DFT results

MoSeTe (space group P-3m1), sheet, 1 layer / RPBE / calculated direct band gap: 1.372 eV
monoclinic Al4As3Sb(010) slab (space group Cm), 6.2 Å film / HSE06@PBE (remark: doubtful: the step to a band edge, which was taken from another method's bands, may not hold here) / calculated direct band gap: 0.860 eV
monoclinic SiGe2N4(010) slab (space group P2_1/m), 4.5 Å film / DFT-PBEsol / calculated direct band gap: 0.570 eV
tetragonal perovskite BaPbO3 / DFT-PBEsol (remark: doubtful: the gap is so narrow that the bands may be crossed or inverted) / calculated direct band gap: 0.079 eV